Simulation summary

## zinc-blende CdTe in F-43m
DFT (PBEsol) results
remark: doubtful
mean electronic relative permittivity: 9.510
long-wavelength refractive index (mean over directions): 3.084
measured: electronic permittivity = 7.1 (zincblende, 300 K), refractive index = 2.67 (below the gap)

## LaOBiTe2 in P4/nmm
PBE+D3(BJ) results
remark: doubtful
mean electronic relative permittivity: 26.93
long-wavelength refractive index (mean over directions): 5.189

## ordered Cd0.25Zn0.75Se in Cm, monoclinic, at 12 GPa
DFT (PBE) results
mean electronic relative permittivity: 7.086
long-wavelength refractive index (mean over directions): 2.662

## Al2PCl2Br in P2/m, monoclinic, +3% shear strain between [001] and [010]
PBE+D3(BJ) results
mean electronic relative permittivity: 3.857

## ScAlN2 in P4/mmm, at 6 GPa
DFT (PBE) results
remark: doubtful
mean electronic relative permittivity: 9.493

## ordered Al0.25In0.75N in P-43m, cubic
DFT-LDA results
remark: doubtful
mean electronic relative permittivity: 9.921
long-wavelength refractive index (mean over directions): 3.150

## Ca2VN3 in C2/c, monoclinic, at 6 GPa
DFT (r2SCAN) results
mean electronic relative permittivity: 6.488
long-wavelength refractive index (mean over directions): 2.547

## phenacite-type Ge3N4, started as P63/m
DFT (r2SCAN) results
mean electronic relative permittivity: 4.806